First-principles data

| formula | space group | system | method | remark | minimum incident H ion energy to transfer the threshold displacement energy (any surviving defect) [eV] | minimum incident He ion energy to transfer the threshold displacement energy (any surviving defect) [eV] | minimum incident B ion energy to transfer the threshold displacement energy (any surviving defect) [eV] | minimum incident F ion energy to transfer the threshold displacement energy (any surviving defect) [eV] | minimum incident Ar ion energy to transfer the threshold displacement energy (any surviving defect) [eV] | minimum incident As ion energy to transfer the threshold displacement energy (any surviving defect) [eV] |
|---|---|---|---|---|---|---|---|---|---|---|
| AlF3 (aluminum fluoride) | - | Al recoil, 176-atom α-AlF3 supercell at 0 K, 6-fold F-coordinated recoil atom, direction ≈ [11-20] + 3°, 38° to the nearest bond, b = 0.2 Å for the Al atom 4.8 Å ahead | r²SCAN molecular dynamics | not checked against measurements; from the kinematics of one head-on collision with a free atom | 425 | 131 | 72.2 | 60.8 | 61.3 | 75.8 |
| BN (boron nitride) | - | B recoil, hexagonal BN structure, bonded to 3 N, 192-atom cell at 0 K, at r2SCAN+rVV10's lattice, kicked about 3° off [-1010], 3° from pointing at a bonded neighbour, on a line that passes 0.1 Å from the N atom 1.4 Å ahead | r²SCAN molecular dynamics | not checked against measurements; from the kinematics of one head-on collision with a free atom | 120 | 47.4 | 37.4 | 40.5 | 55.8 | 84.9 |
| GaSb (gallium antimonide) | F-43m, No. 216 | Ga recoil, T = 0 K, N = 144 atoms, CN = 4 (Sb), PKA direction [0.27 -0.77 1], 48° off the PKA→Sb bond vector, impact parameter b = 1.1 Å to Ga 4.2 Å ahead | r²SCAN molecular dynamics | not checked against measurements; from the kinematics of one head-on collision with a free atom | 129 | 35.3 | 15.6 | 10.8 | 7.82 | 7.25 |
| Sb2Te3 (antimony telluride) | - | Sb recoil, tetradymite structure, primary knock-on atom coordinated by 6 Te, 140-atom simulation cell at 0 K with the r2SCAN+rVV10 lattice, Miller-Bravais recoil direction [-0.38 -0.62 1 0.15], 31° from the nearest bond direction, straight-line path passing 1.5 Å from the Te atom 2.6 Å ahead | r²SCAN molecular dynamics | not checked against measurements; from the kinematics of one head-on collision with a free atom | 222 | 58.7 | 24.2 | 15.5 | 9.73 | 7.68 |
| Si3N4 (silicon nitride) | - | Si recoil, 182-atom β-Si3N4-type supercell at 0 K, struck atom bound to 4 nitrogen atoms, momentum transferred roughly 3° off the [0001] direction and 31° off the direction of a bonded atom, along a line passing 0.1 Å from the silicon atom 2.9 Å further on | r²SCAN molecular dynamics | not checked against measurements; from the kinematics of one head-on collision with a free atom | 762 | 234 | 127 | 106 | 105 | 129 |
| WS2 (tungsten disulfide) | - | W recoil, 2H phase, S coordination 6, 150 atoms, 0 K, r2SCAN+rVV10 a and c, Miller-Bravais recoil direction [0.69 0.31 -1 -0.51], 31° from the nearest bond, impact parameter 1.2 Å relative to the S atom 2.1 Å ahead | r²SCAN molecular dynamics | not checked against measurements; from the kinematics of one head-on collision with a free atom | 756 | 197 | 78.2 | 48.3 | 28.0 | 19.9 |